At the r2SCAN meta-GGA level, LiMnSiO4 (Imma) shows a ΔEf of -2.5 eV per atom.